DFT results

Q: What does r2SCAN meta-GGA give for the (11-23) surface of ReB3 in P63/mmc?
A: The E_surf is 1.70 J m-2.

Task: estimate the r2SCAN meta-GGA result for the (001) surface plane of Ga1 Sn2 Ta5 in I4/mcm, no. 140.
Answer: E_surf 1.95 J m-2

Task: estimate the r2SCAN+rVV10 result for the (100) surface plane of Ag1 In1 Se4 Si1 in I-4, no. 82.
Answer: E_surf 0.68 J m-2

Q: What does r2SCAN meta-GGA give for the (100) surface of Ba2PbTiO6 in P4mm?
A: The E_surf is 1.11 J m-2.

Q: What does r2SCAN meta-GGA give for the (001) surface of Cd2B9N9 in P2/m?
A: The E_surf is 0.05 J m-2.

Q: What does r2SCAN meta-GGA give for the (100) surface plane of Ba6 O8 Th1 in Fm-3m, no. 225?
A: The E_surf is 0.48 J m-2.

Q: What does r2SCAN meta-GGA give for the (111) surface of OsIr2Al2Ge5 in I4/mmm?
A: The E_surf is 1.29 J m-2.

Task: estimate the r2SCAN meta-GGA result for the (011) surface of CaTa3ON5 in Ama2 (remark: may be polar).
Answer: E_surf 1.20 J m-2

Task: estimate the r2SCAN meta-GGA result for the (010) surface plane of Ag1 P3 Si2 in Cmc21, no. 36 (remark: perhaps lowered by a distortion).
Answer: E_surf 0.71 J m-2

Q: What does r2SCAN+rVV10 give for the (110) surface plane of B4 Be1 Na1 in Cmcm, no. 63?
A: The E_surf is 1.05 J m-2.

Task: estimate the r2SCAN meta-GGA result for the (10-1) surface of CdBe5Se6 in P21.
Answer: E_surf 0.38 J m-2

Q: What does r2SCAN meta-GGA give for the (01-15) surface plane of Al4 Ir3 Os1 in R-3m, no. 166?
A: The E_surf is 2.85 J m-2.

Task: estimate the r2SCAN meta-GGA result for the (3-1-21) surface of Ba2SnWO6 in R-3 (remark: perhaps lowered by a distortion).
Answer: E_surf 0.23 J m-2

Task: estimate the r2SCAN+rVV10 result for the (110) surface of MnTaTe in F-43m (no spin).
Answer: E_surf 2.16 J m-2

Task: estimate the r2SCAN meta-GGA result for the (110) surface plane of Hg1 Mg2 in P4/nmm, no. 129.
Answer: E_surf 0.65 J m-2

Q: What does r2SCAN meta-GGA give for the (0001) surface plane of B3 N1 Zr3 in R-3m, no. 166?
A: The E_surf is 2.32 J m-2.